First-principles data

Crystal, Method, Remark, Result
tetragonal ZrGeO4(001) grown on tetragonal AgYTe2(001), r²SCAN+rVV10, -, work of separation 0.890 J/m²; shortest distance across 2.29 Å; interface dipole -0.277 eV
cubic TiN(100) grown on rhombohedral Al4C3(0001), r²SCAN+rVV10, this method failed a lab check: work of separation, work of separation 1.34 J/m²